Simulation summary

a CoNi4(001) slab (C2/m, #12) (5.2 Å thick) was studied in EAM (force field), where its surface formation energy equals 2.08 J m-2.
Within MACE-MPA-0 (machine-learned potential), a MgZnO2(010) slab (Pmmn, #59) (4.2 Å thick) is found to have a surface formation energy of 0.70 J m-2.
Within PET-OMAD-S (machine-learned potential), a NbMoN2(11-20) slab (P-6m2, #187) (4.3 Å thick) is found to have a surface formation energy of 2.51 J m-2.
a Sc2InN3(10-10) slab (P-3m1, #164) (8.4 Å thick) was studied in r2SCAN, where its surface formation energy equals 3.05 J m-2.
Within PBEsol, an AuAg3(001) slab (Pmmn, #59) (10.0 Å thick) is found to have a surface formation energy of 1.04 J m-2.
Within PBEsol, the (11-20) surface of Ru4Co3 (R-3m) (3.9 Å film) is found to have a surface formation energy of 3.04 J m-2.
Within LDA (VWN), a face-centered cubic Au(111) slab (11.8 Å thick) (remark: doubtful: it includes the strain energy of another functional's geometry) is found to have a surface formation energy of 1.21 J m-2. When Au (fcc, Fm-3m) is measured, the mean surface energy is 1.4 J/m² (solid surface tension).
Within r2SCAN, a TiTaRu2(110) slab (P4/mmm, #123) (6.5 Å thick) (remark: doubtful: it includes the strain energy of another functional's geometry) is found to have a surface formation energy of 2.46 J m-2.
a BaYbPBr(11-20) slab (R3m, #160) (6.7 Å thick) was studied in PBE, where its surface formation energy equals 0.62 J m-2.
Within SCAN, an AlVO4(100) slab (I-4m2, #119) (7.4 Å thick) (remark: doubtful: it includes the strain energy of another functional's geometry) is found to have a surface formation energy of 0.47 J m-2.
Within PET-MAD-S 1.6 (machine-learned potential), a MgZn4S4Se(11-20) slab (R3m, #160) (3.9 Å thick) is found to have a surface formation energy of 0.43 J m-2.
Within SevenNet-l3i5 (machine-learned potential), the (001) surface of orthorhombic LaScO3 (Pnma) (8.5 Å film) is found to have a surface formation energy of 1.03 J m-2.
Within PBE, an YCd2(11-20) slab (P6/mmm, #191) (7.4 Å thick) is found to have a surface formation energy of 1.00 J m-2.
a Pt2GeSi(010) slab (P2_1/m, #11) (5.5 Å thick) was studied in r2SCAN (remark: doubtful: it includes the strain energy of another functional's geometry), where its surface formation energy equals 1.40 J m-2.
a Sc3Al2N5(100) slab (C2/m, #12) (6.9 Å thick) was studied in r2SCAN, where its surface formation energy equals 1.95 J m-2.
The (010) surface of Ba3Cd2As4 (C2/m) (7.0 Å film) was studied in MACE-MPA-0 (machine-learned potential), where its surface formation energy equals 0.61 J m-2.
Within PET-OMat-S (machine-learned potential), the (11-20) surface of InGaNSb (R3m) (5.8 Å film) is found to have a surface formation energy of 0.38 J m-2.
The (100) surface of TiSnO4 (Cmmm) (10.0 Å film) was studied in LDA (remark: doubtful: it includes the strain energy of another functional's geometry), where its surface formation energy equals 1.37 J m-2.
Within PET-OMat-S (machine-learned potential), a TiWCP(11-20) slab (R3m, #160) (4.7 Å thick) is found to have a surface formation energy of 1.90 J m-2.
Within PBE, a hexagonal MnTe(10-10) slab (3.7 Å thick) (remark: not the ground state) is found to have a surface formation energy of 0.44 J m-2.
a HfZrO4(010) slab (P2_1/m, #11) (7.1 Å thick) was studied in PBE (remark: doubtful: it includes the strain energy of another functional's geometry), where its surface formation energy equals 0.93 J m-2.
Within MACE-MPA-0 (machine-learned potential), a BeCoNiGe(110) slab (F-43m, #216) (3.9 Å thick) is found to have a surface formation energy of 1.41 J m-2.
a wurtzite ZnSe(10-10) slab (3.5 Å thick) was studied in PET-OMAD-S (machine-learned potential), where its surface formation energy equals 0.30 J m-2. In the lab, ZnSe (F-43m) shows a surface energy of 0.6 J/m² ((110) face, fracture energy, fracture experiments).
Within r2SCAN, the (0001) surface of hcp Gd (P63/mmc) (5.8 Å film) (remark: doubtful: it includes the strain energy of another functional's geometry) is found to have a surface formation energy of 0.91 J m-2.
Within PBE, a t-Te(10-11) slab (8.4 Å thick) is found to have a surface formation energy of 0.27 J m-2.
Within PBE, the (110) surface of Lu2Si2O7 (C2/m) (5.3 Å film) is found to have a surface formation energy of 1.05 J m-2.
a ZrTi5N6(010) slab (C2/m, #12) (9.2 Å thick) was studied in MACE-MPA-0 (machine-learned potential), where its surface formation energy equals 2.60 J m-2.
a cubic Li3Sb(110) slab (9.3 Å thick) was studied in PBE, where its surface formation energy equals 0.52 J m-2.
Within PBE, a Bi3Se2S(11-20) slab (P-3m1, #164) (4.5 Å thick) (remark: doubtful: it includes the strain energy of another functional's geometry) is found to have a surface formation energy of 0.26 J m-2.
Within SevenNet-l3i5 (machine-learned potential), the (100) surface of SrLaCuO4 (I4mm) (3.8 Å film) is found to have a surface formation energy of 0.77 J m-2.
Within PET-OMat-S (machine-learned potential), the (010) surface of Ir3Rh (C2/m) (6.8 Å film) is found to have a surface formation energy of 2.65 J m-2.
Within PBE, a WC-type NbN(11-20) slab (8.9 Å thick) is found to have a surface formation energy of 2.86 J m-2.